First-principles data

PdGeTe in F-43m, #216 | HSE06 | bandgap calculated with spin–orbit coupling (SOC) 0.00 eV
CaRh6Sb4 in P-6m2 | r2SCAN | bandgap calculated with spin–orbit coupling (SOC) 0.00 eV
GdPt2 in Fd-3m | r2SCAN | bandgap calculated with spin–orbit coupling (SOC) 0.00 eV
La5Pt3Cu2Al15 in I4mm, #107 | r2SCAN | bandgap calculated with spin–orbit coupling (SOC) 0.00 eV